| Crystal | Case | Method | Remark | Result |
|---|---|---|---|---|
| a-SiO2 with 1.4 free OH/nm² | one impact of a neutral 5 eV F atom, at normal incidence, lateral offsets 0.34 Å from O (0.6 Å down from the top) and 1.46 Å from Si (1.2 Å down from the top), surface at 0 K | DFT-r2SCAN | not checked against measurements; one trajectory, not a mean; a learned potential made the glass | long-term energy change, relaxed F-bearing slab and sputtered species at rest, relative to the intact slab plus the free F projectile -2.44 eV |
| hydroxylated monoclinic HfO2(-111), 2.3 terminal and 2.3 bridging OH groups per square nanometre, after 4.6 OH-to-fluorine exchanges per square nanometre | one impact of a neutral 25 eV Ar atom, normal incidence, impact parameter 1.81 Å to O (0.2 Å below the top) and 0.91 Å to another O (1.0 Å below the top), slab at 0 K | DFT-r2SCAN | not checked against measurements; one trajectory, not a mean; too near zero to tell its sign | residual energy change ΔE (relaxed slab and departed species at rest minus unperturbed slab and free projectile) 0.00 eV |
| Si(111) surface terminated by one H per top-layer Si, after replacement of 7.8 per nm² of the H by F | one impact of a neutral 25 eV Ar atom, 0° incidence (along the normal), aimed 0.1 Å from the top Si atom, passing an F 1.6 Å above the top at 0.10 Å and an Si at the top at 0.10 Å, slab temperature 0 K | PBEsol on r²SCAN geometries | not checked against measurements; one trajectory, not a mean | residual energy change ΔE (relaxed slab and departed species at rest minus unperturbed slab and free projectile) 6.70 eV |
| one-layer-thick 2D WSe2 | one impact of a neutral 35 eV Ar atom, impacting along the normal, in-plane distances 0.51 Å from the uppermost Se and 1.48 Å from W 1.7 Å below the top, at 0 K | r²SCAN+rVV10 on r²SCAN geometries | not checked against measurements; a longer run might end differently; one trajectory, not a mean | residual energy change ΔE (relaxed slab and departed species at rest minus unperturbed slab and free projectile) 5.59 eV |